First-principles data

calcium lutetium fluoride CaLuF5 in C2/c | DFT (r2SCAN) | effective mass of electrons at an angle of 6° to the crystallographic c axis: 0.87 mₑ | electron effective mass perpendicular to that direction: 0.70 mₑ
Sc4Rh intermetallic in I4/m | DFT (r2SCAN) | maximum integrated spin magnetization within an atomic sphere: 0.15 Bohr magnetons | energy change from the most favourable altermagnetic order to the most favourable competing order: -4.4 meV per magnetic atom